crystal & space group & system & functional & remark & result \\
\hline
loss of one Br atom from adsorbed BBr$_{2}$ to the Mo(111) surface, leaving BBr* and Br* & - & - & rev-vdW-DF2 & this method missed its lab check; no saddle was found on the path; a reactant or product has no intact minimum; further bonds break past the saddle & energy of the proposed path's top above the adsorbed reactant 0.00 eV \\
interstitial Au atom in amorphous hydrogenated silicon nitride, a-SiN:H, containing 20 at.% H & - & charge state q = +1, lowest-energy site per supercell, averaged over supercells & r2SCAN meta-GGA & the glass is a bond-switching model; the guest binds to a flaw of the glass in some cells & Bader charge of Au -0.68 e; net spin moment 0.0 μB \\
alpha-phase Al$_{2}$O$_{3}$ with a clean exposed (0001) plane & - & ordered monolayer of the carboxylic acid C7HF5O2 (R-COOH → RCOO* + H*, R = pentafluorophenyl, H* on a surface anion), areal density 2.56 nm⁻², 1-molecule supercell & rev-vdW-DF2 & this kind of calculation missed its lab check; such tilts were far too large & tilt of the tails from the surface normal 48 degrees \\
gas-phase WH$_{3}$(O)F + SiH$_{4}$ ligand-exchange product complex before dissociation into WH$_{4}$(O) and SiH$_{3}$F & - & singlet spin state & ωB97M-V//ωB97X-D3(BJ) (ωB97X-V for some structures) & not checked against measurements & enthalpy at 298 K relative to the separated reactants -26.7 kJ/mol \\
amorphous 3:1:1 indium-gallium-zinc oxide & - & O atom (bonded to 2 In and 1 Ga at 1.92 to 2.17 Å), non-defective cell, melt-quench realization 5 & HSE06 on r²SCAN geometries & such values missed their lab check; a learned potential made the glass & quadrupole coupling C_Q of ¹⁷O 6.25 MHz \\
amorphous ternary oxide containing indium and zinc in a mole ratio of 1 to 5 & - & In atom (bonded to 5 O; 3.58 Å from the defect) at interstitial H (charge +1; as a hydroxyl; nearest metals Zn at 2.2 Å, Zn at 2.3 Å, Zn at 2.4 Å, Zn at 2.5 Å and Zn at 2.6 Å) & r2SCAN meta-GGA & such values missed their lab check, which had only other elements; a learned potential made the glass & quadrupole coupling C_Q of ¹¹⁵In 157 MHz; field-gradient asymmetry η 0.56 \\
gas-phase TiH$_{2}$F$_{2}$ + SiH$_{4}$ ligand-exchange product complex before dissociation into TiH$_{3}$F and SiH$_{3}$F & - & singlet spin state & ωB97X-D3(BJ) & - & entropy at 298 K and 1 bar relative to the separated reactants -131.9 J/(mol K); Ti-Si distance (additional bond between the two reactants) 2.48 Å; Ti-Si Mayer bond order (additional bond between the two reactants) 0.58; Ti-H distance (shorter additional bond between the two reactants) 1.97 Å; Ti-H Mayer bond order (shorter additional bond between the two reactants) 0.27; Ti-H distance (longer additional bond between the two reactants) 2.02 Å \\
hydroxylated α-cristobalite SiO$_{2}$(101) (single silanols, 4.9 OH/nm²) & - & band of the Hf-O stretch of OH bonded to Hf (mixed with the Ti-O stretch of O bonded to C, Hf and Ti; Hf-O stretch of O bonded to Hf and Ti; 2 modes per cell) at the reacting site after the step Hf-O-H* + Ti(OMe)4 → Hf-O-Ti(OMe)3* + MeOH (earlier: HfCl4 binds at O-H and loses Cl as HCl, then H2O replaces the grafted group's Cl with OH, releasing HCl (three times)), computational cell 1.6 nm² in area & rev-vdW-DF2 & such values missed their lab check in r2SCAN+rVV10; the product may have lower forms; less sure, as it couples to atoms that were held & harmonic wavenumber (intensity-weighted mean) 511 cm-1 \\
boron adatom on tungsten (110) & - & - & transition-state theory on PBEsol with r²SCAN+rVV10's prefactor & the same calculation in r2SCAN+rVV10 missed its lab check on barriers & rate per path of hopping in the easiest direction (25 °C) 7.1e-08 s⁻¹; rate per path of hopping in the easiest direction (100 °C) 0.00076 s⁻¹; rate per path of hopping in the easiest direction (250 °C) 30 s⁻¹; rate per path of hopping in the easiest direction (400 °C) 11000 s⁻¹ \\
amorphous InGaZnO4 with 6.9 OH per nm² & - & band of the wag of SiH2 bonded to N and O (one mode per cell) at the reacting site before the step O-H* + O-SiH2(NHtBu)* → (O)2SiH2* + tBuNH2 (earlier: SiH2(NHtBu)2 binds at O-H and loses NHtBu as tBuNH2), 1.2 nm² cell & rev-vdW-DF2 & such values missed their lab check in r2SCAN+rVV10; one small patch, and a learned potential made the glass & harmonic wavenumber 883 cm-1 \\
zinc-blende boron phosphide & - & Mo on the B site, uncharged, spin moment 1 μ$_{B}$ per defect, 1e20 defects per cm³ & r²SCAN + T-matrix and Boltzmann transport & this method missed its lab check; leaves out scattering by the defect's spin or reorientation; rough, as its electronic state depends on the k-points & lattice thermal conductivity at 200 K 190 W/(m K); lattice thermal conductivity at 400 K 103 W/(m K); lattice thermal conductivity at 600 K 77.1 W/(m K) \\
amorphous 1:4:1 indium-gallium-zinc oxide & - & O atom (bonded to 1 In and 2 Ga; 3.48 Å from the defect) at an O vacancy (charge +2; the missing O was bonded to 2 Ga and 1 Zn; nearest metals Ga at 2.0 Å, Ga at 2.3 Å, Ga at 2.6 Å, Zn at 2.7 Å and In at 3.4 Å) & LAK on r²SCAN geometries & such values missed their lab check; a learned potential made the glass; includes a lasting rearrangement of the glass & quadrupole coupling C_Q of ¹⁷O 5.13 MHz \\
Co(CO)$_{3}$(NO) adsorbed on the CO-precovered (4.4 nm⁻²), Al/Co-terminated CoAl(110) surface & - & slab area 0.91 × 10⁻¹⁴ cm² per cell & optB88-vdW//rev-vdW-DF2 & the same calculation in rev-vdW-DF2 missed its lab check on clean surfaces & adsorption energy (negative if bound) -2.63 eV \\
reaction CH$_{2}$CH* → C$_{2}$H$_{2}$* + H* on Si-terminated ZrSi$_{2}$(021) (axes c < a < b) & - & - & rev-vdW-DF2 & this method missed its lab check & activation barrier from the adsorbed reactant 0.87 eV \\
CH3CCHNCH3 adsorbed on Al/Cu-terminated θ-CuAl2(101) & - & - & r²SCAN+rVV10//rev-vdW-DF2 & the same calculation in rev-vdW-DF2 missed its lab check; the surface itself rearranges & formation energy (against CH4(g), NH3(g) and H2(g)) 3.89 eV \\
amorphous In-Ga oxide (In:Ga = 1:2) & - & O atom (bonded to 3 Ga; 3.76 Å from the defect) at interstitial H (charge -1; as a hydroxyl; nearest metals In at 2.5 Å, In at 2.5 Å, Ga at 2.5 Å, Ga at 2.6 Å and In at 2.6 Å) & r2SCAN meta-GGA & such values missed their lab check; a learned potential made the glass; metals trap two of the electrons, and in HSE06 such forms are almost never as stable as charge +1 & quadrupole coupling C_Q of ¹⁷O 4.19 MHz; field-gradient asymmetry η 0.46 \\
β-Si3N4(0001) with 6.0 F and 6.0 NH per nm² & - & etch step (*N)2SiF2 + HF(g) + HF(g) → (*N)SiF3 + *NH + HF(g) (HF breaking the Si-N back bond, with a second HF as the proton's relay; once the site has reacted with 1 HF; the site also has a dative bond to *NH2), 1.50 nm² cell & r²SCAN+rVV10 & other bonds change too & zero-point correction to the reaction energy (from the separated reactants to the separated products) 0.08 eV \\
hexagonal germanium oxide & - & Cu hopping between interstitial positions, path: the lowest for long-range travel along one line, charge +2 & DFT (PBEsol) & not checked against measurements & migration barrier 0.19 eV \\
initially adsorbate-free TiN(100) slab with H added at an areal density of 8.4 nm⁻² & - & recoil ejection of NH3 from the surface, NH$_{3}$ with 1 N-Ti bond to the surface given 1.492 eV of translational energy straight out along the normal, its N starting 0.65 Å under the highest atom, single run in a 0.71 nm² cell at 0 K & r²SCAN molecular dynamics & may be off, as the trajectory didn't conserve energy well & rise of the NH3 (at 13.3 fs) 0.51 Å; rise of the NH3 (at 29.8 fs) 1.01 Å; rise of the NH3 (at 52.3 fs) 1.52 Å; rise of the NH3 (at 79.3 fs) 2.00 Å; rise of the NH3 (at 112.3 fs) 2.52 Å \\
(100)-oriented Si slab with a 2×1 reconstruction and every dimer atom singly terminated by F & - & one impact of a neutral 50 eV Ar atom, normal-incidence trajectory, lateral offset 1.28 Å from F (1.5 Å above top) and 1.26 Å from Si (at top), T = 0 K & r²SCAN+rVV10 on r²SCAN geometries & not checked against measurements; not converged with the k-mesh; one trajectory, not a mean & lasting energy change (of the relaxed slab and whatever left it, at rest, over the untouched slab and the free projectile) 10.13 eV \\
ordered Hf$_{0.5}$Zr$_{0.5}$O$_{2}$ & No. 7 & W–La complex (W$_{\mathrm{Hf}}$–La$_{\mathrm{Zr}}$), polar orthorhombic phase, Hf and Zr in alternate (001) planes, charge -3, spin 1, about C1 symmetry, nucleus: W with 6 O at 2.07 to 2.29 Å and 1 Zr at 2.85 Å, part of the defect and with the most spin & PBEsol on HSE06 geometries & - & net spin on the atom (in its Voronoi cell) 1.323 electrons \\
loss of one H atom from adsorbed N$_{2}$H$_{4}$ to the Ru(0001) surface, leaving NH$_{2}$NH* and H*, at a CO precoverage of 9.8 per nm² & - & slab area 1.02 × 10⁻¹⁴ cm² per cell & RPBE//rev-vdW-DF2 & any barrier to entering the layer is left out & energy of the transition state relative to the gas-phase reactant 0.45 eV \\
•Si≡Si3 defect near the SiO$_{2}$/Si(001) interface in model 3 & - & 0.8 Å into the Si from interface 2, total charge 0, reaction: Si• + HF → Si-F + H & RPBE & one path at one site in one model; the released atom ends up bonded, not free; not checked against measurements & energy of the initial state relative to the neutral dangling bond alone and HF in the gas 0.38 eV; energy of the transition state relative to the neutral dangling bond alone and HF in the gas 1.30 eV \\
Si-substituted GaAlAs$_{2}$ (P-4m2, 6.25% of Al atoms replaced, dopant density 6.8×10²⁰ cm⁻³) & - & atomically ordered alloy, neutral dopants on a regular lattice, r2SCAN cell of the dopant-free crystal, SOC off & LAK on r²SCAN geometries & the same calculation in HSE06 missed its lab check; the sampled k-points may miss some valleys & Fermi level above the valence band edge 2.162 eV; rise of the absorption edge 0.214 eV; optical effective mass of the electrons 0.369 m_e; unscreened plasma energy 1.60 eV \\